MoPt4Cu (C2/m) | DFT-r2SCAN | average QTAIM charge of Mo: 1.12 e | average QTAIM charge of Pt: -0.39 e | average QTAIM charge of Cu: 0.43 e
calcium stannate (CaSnO3) (R-3c) | DFT-r2SCAN | average QTAIM charge of Ca: 1.61 e | average QTAIM charge of Sn: 2.59 e | average QTAIM charge of O: -1.40 e